{"formula": "amorphous InGaZnO4 (cooled at 3 K/ps)", "case": "Ga atom (bonded to 4 O; 3.33 Å from the defect) at an O vacancy holding two H (charge +2; as one H on metal and a hydroxyl; the missing O was bonded to 2 In and 1 Ga; nearest metals Ga at 1.9 Å, In at 2.0 Å, In at 2.3 Å, Ga at 3.3 Å and Zn at 3.6 Å)", "xc": "DFT-r2SCAN", "remark": "such values missed their lab check; a learned potential made the glass", "gallium-71 quadrupolar coupling C_Q [MHz]": -13.6, "asymmetry parameter η of the electric field gradient tensor": 0.44}